First-principles data

a-(Ta$_2$O$_5$)$_{0.333}$(TiO$_2$)$_{0.667}$ by r2SCAN+rVV10 (remark: a learned potential made the glass) => minimum thermal conductivity κ$_{min}$ at room temperature from the Cahill model 0.92 W m⁻¹ K⁻¹, Cahill–Pohl κ$_{min}$ in the high-temperature limit 1.0 W m⁻¹ K⁻¹, longitudinal speed of sound 4.71 km s⁻¹, shear-wave velocity V$_S$ 2.53 km s⁻¹
a-ZnO–Ga$_2$O$_3$–In$_2$O$_3$ (55.1 mol% ZnO, 25.4 mol% Ga$_2$O$_3$, 19.6 mol% In$_2$O$_3$) by r2SCAN+rVV10 (remark: a learned potential made the glass) => minimum thermal conductivity κ$_{min}$ at room temperature from the Cahill model 0.93 W m⁻¹ K⁻¹, Cahill–Pohl κ$_{min}$ in the high-temperature limit 1.0 W m⁻¹ K⁻¹, longitudinal speed of sound 5.03 km s⁻¹, shear-wave velocity V$_S$ 2.53 km s⁻¹